Computed values

With GGA-PBEsol, we obtain for Y-doped tetragonal (P42/nmc) Hf₀.₅Zr₀.₅O₂ with Y on 6.25% of cation sites and compensating vacancies on 1.56% of O sites (+2% biaxial strain relative to the polar phase's (111) plane, lowest-energy orientation for this phase, one Hf₁₅Zr₁₅Y₂O₆₃ SQS cell) (remark: not checked against measurements; the tetragonal cell is distorted, and is tetragonal only on average) a theoretical energy gap (counting any defect levels) of 3.8 eV. With HSE06 on r²SCAN geometries, we obtain for an H atom (of a hydroxyl; nearest O at 0.966 and 2.40 Å; its O has Ga at 1.89 Å (which has 4 O), In at 2.22 Å (6 O)) at interstitial H (charge +1; as a hydroxyl; nearest metals Ga at 2.5 Å, In at 2.7 Å, In at 3.0 Å, In at 3.3 Å and Zn at 3.5 Å) in amorphous phase of In-Ga-Zn-O with 2:1:1 cation stoichiometry (remark: such values missed their lab check, which had only other elements; a learned potential made the glass) a ²H quadrupole coupling constant C_Q of 0.300 MHz and an electric field gradient asymmetry parameter of 0.04. Calculations on the reaction O-H* + O-Sn(NMe2)3* → (O)2Sn(NMe2)2* + HNMe2 (later ligand exchange; following O-H* + Sn(NMe2)4 → O-Sn(NMe2)3* + HNMe2; the grafted Sn is bonded to one O of the surface) on amorphous SiO₂ with 4.1 OH groups per square nanometer (in-plane supercell area 1.45 nm²) with RPBE//r²SCAN+rVV10 (remark: not checked against measurements; one patch of a glass that a learned potential made) yield an overall reaction energy, products separated of -0.23 eV, a ΔE_rxn (adsorbed products, before desorption) of -0.27 eV and a desorption energy E_des (gaseous product) of 0.03 eV. With rev-vdW-DF2, we obtain for surface-bound SiH₃CH₃ on silicon-terminated tetragonal MoSi₂(112) a C-H bond length of the adsorbed species of 1.10 Å, a C-Si bond length of the adsorbed species of 1.88 Å and a longest Si-H bond length in the adsorbate of 1.50 Å. Calculations on pseudomorphic ruthenium on face-centred cubic cobalt (100) with r²SCAN+rVV10 yield a biaxial misfit strain relative to fcc (100) at equal atomic volume (tensile positive) of -7.1 %. With LAK on r²SCAN geometries, we obtain for an In atom (bonded to 6 O at 2.07 to 2.48 Å) in amorphous phase of In-Ga-Zn-O with 2:3:1 cation stoichiometry (sample 2, generated by quenching, no defect introduced) (remark: such values missed their lab check, which had only other elements; a learned potential made the glass; the sign means little, as η is near 1) a ¹¹⁵In quadrupole coupling C_Q (eQV_zz/h) of 223 MHz. With rev-vdW-DF2, we obtain for beta-platinic oxide (space group Pnnm, orthorhombic) (remark: not checked against measurements) an enthalpy of formation of -0.6 eV atom⁻¹. When PtO2 (phase not stated) is measured, the formation enthalpy is -134 kJ/mol, or -0.464 eV/atom (298 K). With PBEsol (partly with r²SCAN force constants) + T-matrix and Boltzmann transport, we obtain for interstitial Mn in diamond (carbon) (q = +1, defect density 1×10²⁰ cm⁻³, without phonon-carrier scattering) (remark: the same calculation in r2SCAN missed its lab check on dopants that give free carriers; from a small supercell, whose images affect the defect strongly; rough, as a distortion around the defect is nearly unstable) a 300 K lattice thermal conductivity with phonon MFPs boundary-limited to 20 nm of 54.5 W m⁻¹ K⁻¹, a 300 K lattice thermal conductivity with phonon MFPs boundary-limited to 100 nm of 116 W m⁻¹ K⁻¹ and a 300 K lattice thermal conductivity with phonon MFPs boundary-limited to 1000 nm of 168 W m⁻¹ K⁻¹. With harmonic transition-state theory on rev-vdW-DF2, we obtain for the conversion of hexafluoroacetylacetonate and CH₃CH₂OH to hexafluoroacetylacetone (enol) and CH₃CH₂O on rhodium (111) (all species adsorbed) (Hhfac: hexafluoroacetylacetone (enol), hfac: hexafluoroacetylacetonate) (remark: this method missed its lab check on barriers; a lower minimum lies just before the saddle) a log10 k_fwd (s⁻¹ per site, unit coverages) at 200 °C of 11.0, a log10 k_fwd (s⁻¹ per site, unit coverages) at 300 °C of 11.1 and a log10 k_fwd (s⁻¹ per site, unit coverages) at 400 °C of 11.1. Calculations on an O atom (bonded to 2 In and 1 Zn at 1.99 to 2.04 Å) in amorphous phase of In-Ga-Zn-O with 4:2:3 cation stoichiometry (sample 2, generated by quenching, no defect introduced) with HSE06 on r²SCAN geometries (remark: such values missed their lab check; a learned potential made the glass) yield a ¹⁷O QCC (C_Q) of 6.20 MHz. Calculations on the gas-phase dissociative electron attachment e⁻ + Hf(NMe2)4 → Hf(NMe2)3 + NMe2⁻ with B2GP-PLYP-D3(BJ)//ωB97X-D3(BJ) (remark: not checked against measurements) yield a 0 K thermochemical threshold energy of 3.73 eV. Calculations on Mg-doped tetragonal (P42/nmc) HfO₂ with Mg on 6.25% of cation sites and compensating vacancies on 3.12% of O sites (zero stress, one Hf₃₀Mg₂O₆₂ special quasirandom structure (SQS)) with GGA-PBEsol (remark: the same calculation in r2SCAN+rVV10 missed its lab check; the tetragonal cell is distorted, and is tetragonal only on average) yield a mean static relative permittivity at constant strain of 38.9, an ε_min^S (static, smallest principal value) of 20.4, an ε_2^S (static, ε_1^S ≤ ε_2^S ≤ ε_3^S, principal values) of 32.7 and a highest principal component of the static clamped-strain permittivity of 63.7.